First-principles data

compound, symmetry, method, mean plasma frequency [eV]
cubic Ba3As4O12, Im-3m, "r²SCAN, from the Fermi surface", 3.62
HfTiC2, R-3m, "r²SCAN, from the Fermi surface", 3.79
Pr2PdGa7, P-4m2, "r²SCAN, from the Fermi surface", 3.64
Sc3SbTe2, R-3m, "r²SCAN+rVV10, from the Fermi surface", 3.21
cubic Pt2Te, Fm-3m, "r²SCAN+rVV10, from the Fermi surface", 5.51
monoclinic Bi3Te2Se2, C2/m, "r²SCAN+rVV10, from the Fermi surface", 3.84
trigonal Ta4CN, P-3m1, "r²SCAN, from the Fermi surface", 5.49
rhombohedral GeSb3Se6, R3, "r²SCAN+rVV10, from the Fermi surface", 1.59